Computed values

compound	symmetry	case	method	density of states N(E) averaged over approximately EF ± 0.4 eV [states/eV per atom]
Ni3CuAl4	Im-3m	neutral nickel-site vacancy (V_Ni), 32-atom host supercell	DFT-r2SCAN	0.340